Computed values

Within PBE0@PBE, ordered Hf0.5Zr0.5O2 (P-4m2) ((001)-plane biaxial strain: +1.5%) is found to have a calculated band-gap energy of 6.72 eV.